DD-PBE0 + transition-state theory with r2SCAN prefactors predicts that interstitial hydrogen in amorphous InGaZnO₄ quenched at 270 K/ps (168-atom sample no. 6) (remark: a learned potential made the glass; the activation energy is too high, to judge by measurements) has an E_a from an Arrhenius fit of the defect diffusivity over 100–400 °C, charge state +1 of 1.30 eV and a log10 of the diffusion pre-exponential factor D_0 in cm²/s, charge state +1, 100 to 400 °C of -2.0.